DFT results

At the r2SCAN ΔSCF on r2SCAN+rVV10 geometries level, a surface Si atom (bonded to 3 N, and to N of the adsorbate; 0.4 Å above the adsorbate-free surface's top heavy atom) beside reacted aniline (split into C6H6N (on Si) and H (on N)) on bare β-Si3N4(10-10) (coverage 0.76 per nm²) (remark: its lab check passed, but had no case like this; other products may be lower) shows a binding energy E_b of the silicon 2p3/2 level with respect to the vacuum level of the surface without adsorbates (calibrated to one measured line) of 107.70 eV, a Si 2p3/2 core-level shift with respect to the substrate line of 0.31 eV, an initial-state Si 2p3/2 chemical shift referenced to the substrate signal of 0.20 eV and a final-state (screening) contribution to the Si 2p3/2 binding energy shift from the substrate line of 0.11 eV.